{"formula": "CaAl₄Si₂O₁₀(OH)₂", "sg": "Cc", "xc": "r²SCAN", "C44 [GPa]": 49.0, "C55 [GPa]": 53.8, "C66 [GPa]": 77.0, "C15 [GPa]": -3.5, "C25 [GPa]": 0.4, "C35 [GPa]": 4.0}
{"formula": "ScNi₈P₂", "sg": "C2/m", "xc": "r²SCAN", "C44 [GPa]": 107, "C55 [GPa]": 99.8, "C66 [GPa]": 86.1, "C15 [GPa]": 6.4, "C25 [GPa]": -6.3, "C35 [GPa]": 30.0}
{"formula": "Sr₂PtInO₆", "sg": "P2₁/c", "xc": "r²SCAN", "C46 [GPa]": 1.0}
{"formula": "InCrTe₄", "sg": "C2/m", "xc": "r²SCAN+rVV10", "C11 [GPa]": 69.1, "C12 [GPa]": 29.9, "C13 [GPa]": 37.0, "C22 [GPa]": 70.7, "C23 [GPa]": 44.6, "C33 [GPa]": 67.6}
{"formula": "C₁₄H₁₄CdCl₂N₂O₄", "sg": "P-1", "xc": "r²SCAN+rVV10", "C24 [GPa]": -6.4, "C25 [GPa]": -4.4, "C26 [GPa]": 1.9, "C34 [GPa]": -24.8, "C35 [GPa]": -6.6, "C36 [GPa]": 2.3}
{"formula": "Ca₅MgIn₆", "sg": "Immm", "xc": "r²SCAN", "C44 [GPa]": 36.6, "C55 [GPa]": 6.2, "C66 [GPa]": 32.2}
{"formula": "BaZnGeSe₄", "sg": "Ama2", "xc": "r²SCAN+rVV10", "C11 [GPa]": 49.9, "C12 [GPa]": 19.6, "C13 [GPa]": 17.5, "C22 [GPa]": 50.9, "C23 [GPa]": 19.0, "C33 [GPa]": 75.9}
{"formula": "C₁₀H₁₆N₂S₄", "sg": "P-1", "xc": "r²SCAN+rVV10", "C45 [GPa]": 0.5, "C46 [GPa]": -0.9, "C56 [GPa]": 1.0}
{"formula": "Ti3RhC", "sg": "Cmcm", "xc": "r²SCAN", "C44 [GPa]": 36.1, "C55 [GPa]": 72.2, "C66 [GPa]": 39.9}
{"formula": "ZrNbNi₂Ge₄", "sg": "P4mm", "xc": "r²SCAN", "C11 [GPa]": 252, "C12 [GPa]": 101, "C13 [GPa]": 102, "C33 [GPa]": 213, "C44 [GPa]": 112, "C66 [GPa]": 119}
{"formula": "C₁₀H₁₅N₅O₄", "sg": "P2₁", "xc": "r²SCAN+rVV10", "C44 [GPa]": 15.1, "C55 [GPa]": 14.3, "C66 [GPa]": 7.3, "C15 [GPa]": -5.4, "C25 [GPa]": -4.7, "C35 [GPa]": -12.3}
{"formula": "Mn₄Co₈Ga₃As", "sg": "R-3m", "xc": "r²SCAN", "C11 [GPa]": 362, "C12 [GPa]": 130, "C13 [GPa]": 99.5, "C33 [GPa]": 397, "C44 [GPa]": 88.7, "C14 [GPa]": 38.9}
{"formula": "BaB₂Se₄", "sg": "I4/m", "xc": "r²SCAN", "C11 [GPa]": 48.0, "C12 [GPa]": 21.5, "C13 [GPa]": 3.0, "C33 [GPa]": 94.9, "C44 [GPa]": 1.2, "C66 [GPa]": 18.0}
{"formula": "SbO(PO₄)", "sg": "P2₁2₁2₁", "xc": "r²SCAN", "C11 [GPa]": 193, "C12 [GPa]": 38.2, "C13 [GPa]": 65.0, "C22 [GPa]": 90.6, "C23 [GPa]": 69.5, "C33 [GPa]": 145}
{"formula": "C4H20MnN2O10S2", "sg": "P-1", "xc": "r²SCAN+U+rVV10", "C24 [GPa]": -4.1, "C25 [GPa]": -1.7, "C26 [GPa]": 3.1, "C34 [GPa]": -9.9, "C35 [GPa]": -5.0, "C36 [GPa]": 0.3}
{"formula": "LaY₂Ni₄Al₂", "sg": "C2/m", "xc": "r²SCAN", "C44 [GPa]": 54.5, "C55 [GPa]": 32.7, "C66 [GPa]": 26.6, "C15 [GPa]": -7.4, "C25 [GPa]": -7.3, "C35 [GPa]": 17.4}
{"formula": "La8RuAl2", "sg": "C2/m", "xc": "r²SCAN", "C46 [GPa]": 4.5}
{"formula": "Ba₄InP₄", "sg": "P4₂/nmc", "xc": "r²SCAN+rVV10", "C11 [GPa]": 61.4, "C12 [GPa]": 38.5, "C13 [GPa]": 31.3, "C33 [GPa]": 61.7, "C44 [GPa]": 16.5, "C66 [GPa]": 24.8}
{"formula": "CuNi₄InSe₈", "sg": "F-43m", "xc": "r²SCAN", "C11 [GPa]": 102, "C12 [GPa]": 70.1, "C44 [GPa]": 38.2}
{"formula": "Mg₁₃Ir", "sg": "C2/m", "xc": "r²SCAN", "C11 [GPa]": 94.6, "C12 [GPa]": 27.6, "C13 [GPa]": 32.4, "C22 [GPa]": 73.1, "C23 [GPa]": 35.1, "C33 [GPa]": 81.8}
{"formula": "Nb₆InSn", "sg": "Amm2", "xc": "r²SCAN", "C44 [GPa]": 76.5, "C55 [GPa]": 36.6, "C66 [GPa]": 78.1}
{"formula": "SrCo₂(PO₄)₂", "sg": "P-1", "xc": "r²SCAN+U", "C45 [GPa]": -3.8, "C46 [GPa]": 0.3, "C56 [GPa]": -10.7}
{"formula": "Ag₃OF", "sg": "C2/m", "xc": "r²SCAN", "C11 [GPa]": 90.2, "C12 [GPa]": 68.1, "C13 [GPa]": 72.7, "C22 [GPa]": 109, "C23 [GPa]": 71.0, "C33 [GPa]": 81.9}
{"formula": "Y₄N₂Te₂Se", "sg": "C2/m", "xc": "r²SCAN", "remark": "elastically unstable", "C46 [GPa]": -15.8}
{"formula": "LaPS₄", "sg": "I4₁/acd", "xc": "r²SCAN+rVV10", "C11 [GPa]": 58.5, "C12 [GPa]": 26.0, "C13 [GPa]": 27.3, "C33 [GPa]": 83.2, "C44 [GPa]": 19.6, "C66 [GPa]": 15.8}
{"formula": "Ba₂CuAu", "sg": "R3m", "xc": "r²SCAN+rVV10", "C11 [GPa]": 46.9, "C12 [GPa]": 19.9, "C13 [GPa]": 9.1, "C33 [GPa]": 25.2, "C44 [GPa]": 3.9, "C14 [GPa]": 1.7}
{"formula": "Sc₄NSe₂S", "sg": "P2/m", "xc": "r²SCAN", "C11 [GPa]": 201, "C12 [GPa]": 52.6, "C13 [GPa]": 65.4, "C22 [GPa]": 212, "C23 [GPa]": 65.6, "C33 [GPa]": 203}
{"formula": "LaAg₆Zn₂", "sg": "P4/mmm", "xc": "r²SCAN", "C11 [GPa]": 108, "C12 [GPa]": 60.3, "C13 [GPa]": 80.4, "C33 [GPa]": 109, "C44 [GPa]": 45.7, "C66 [GPa]": 22.2}
{"formula": "Sr2Mg2P3", "sg": "C2/m", "xc": "r²SCAN", "C11 [GPa]": 115, "C12 [GPa]": 25.1, "C13 [GPa]": 23.4, "C22 [GPa]": 113, "C23 [GPa]": 32.1, "C33 [GPa]": 106}
{"formula": "AgC₃O₂N₄H₃", "sg": "P-1", "xc": "r²SCAN+rVV10", "C45 [GPa]": -2.4, "C46 [GPa]": -7.7, "C56 [GPa]": 3.4}
{"formula": "Sr₃Co₃N₅", "sg": "P-1", "xc": "r²SCAN", "C44 [GPa]": 57.5, "C55 [GPa]": 47.0, "C66 [GPa]": 50.3, "C14 [GPa]": -9.1, "C15 [GPa]": 6.8, "C16 [GPa]": 1.0}
{"formula": "LaAgGe₂S₆", "sg": "C2/c", "xc": "r²SCAN", "remark": "elastically unstable", "C11 [GPa]": 70.4, "C12 [GPa]": 25.9, "C13 [GPa]": 29.6, "C22 [GPa]": 29.9, "C23 [GPa]": 23.1, "C33 [GPa]": 78.5}